Computed values

1. dissociation of an isolated PH(SiH3) molecule into P(SiH3) and H⁻ upon capture of a free electron: r²SCAN-D4//ωB97X-D3(BJ) (remark: not checked against measurements) thermochemical threshold at 0 K 2.54 eV
2. gas-phase dissociative electron attachment e⁻ + CuCl(CNMe) → Cu(CNMe)⁻ (as loosely held pieces) + Cl, CNMe: methyl isocyanide: r²SCAN-D4//ωB97X-D3(BJ) (remark: not checked against measurements) thermochemical threshold at 0 K 4.71 eV
3. the gas-phase dissociative electron attachment e⁻ + CoCl2(C2H4) → CoCl(C2H4)⁻ + Cl: B2GP-PLYP-D3(BJ)//ωB97X-D3(BJ) (remark: not checked against measurements) thermochemical threshold at 0 K 1.93 eV
4. the gas-phase dissociative electron attachment e⁻ + NHSiMe3 → (CH3)3SiN + H⁻, parent molecule: trimethylsilylaminyl radical: PBE0-D3(BJ)//ωB97X-D3(BJ) (remark: not checked against measurements) thermochemical threshold at 0 K 3.42 eV
5. formation of the Si(NH2)2⁺/F⁻ ion pair in electron collisions with free SiF(NH2)2 molecules: CCSD(T)//ωB97X-D3(BJ) (remark: not checked against measurements) thermochemical threshold at 0 K 9.47 eV
6. dissociation of an isolated CHFBr molecule into CHBr and F⁻ upon capture of a free electron: ωB97M-V//ωB97X-D3(BJ) (remark: not checked against measurements; a ground state's spin is unsure) thermochemical threshold at 0 K 1.48 eV
7. formation of the MoO2I⁺/Cl⁻ ion pair in electron collisions with free MoO2ClI molecules: CCSD(T)//ωB97X-D3(BJ) (remark: not checked against measurements; some of this molecule's thresholds have a large triples correction) thermochemical threshold at 0 K 9.59 eV
8. gas-phase ion-pair formation e⁻ + MoCp(OH)2 → MoCp(OH)⁺ + OH⁻ + e⁻: r²SCAN-D4//ωB97X-D3(BJ) (remark: not checked against measurements; a ground state's spin is unsure) thermochemical threshold at 0 K 8.17 eV